* hexagonal molybdenum monocarbide (P6̄m2, no. 187), silicon diffusion by exchange with a vacancy, replacing molybdenum, with a molybdenum-site vacancy as its partner: optB86b-vdW on r2SCAN geometries (remark: not checked against measurements) solute–vacancy binding energy (positive = attractive) 0.85 eV
* hexagonal tantalum(III) nitride (P6̄m2, no. 187), cadmium diffusion by exchange with a vacancy, replacing nitrogen, with a nitrogen-site vacancy as its partner: PBEsol on r2SCAN geometries (remark: not checked against measurements; may not be converged with the cell's size; a structure wasn't relaxed in its final electronic state; the host rearranges differently round the pair and the lone vacancy) solute–vacancy binding energy (positive = attractive) 0.82 eV
* cubic AlOs (Pm3̄m, no. 221), yttrium diffusion by exchange with a vacancy, replacing osmium, with an osmium-site vacancy as its partner: optB86b-vdW on r2SCAN geometries (remark: not checked against measurements) solute–vacancy binding energy (positive = attractive) 0.15 eV
* cubic AlSc (Pm3̄m, no. 221), nickel diffusion by exchange with a vacancy, replacing aluminum, with an aluminum-site vacancy as its partner: r²SCAN (remark: not checked against measurements) solute–vacancy binding energy (positive = attractive) 0.09 eV